Computed values

Q: What does LDA (VWN) give for SnGe3 (P63mc)?
A: The computed bandgap is 0.00 eV.

Task: estimate the revTPSS result for F3I (Cmc2_1, #36).
Answer: directional harmonic mean hole mass ⟨1/m_h*⟩⁻¹ 1.448 mₑ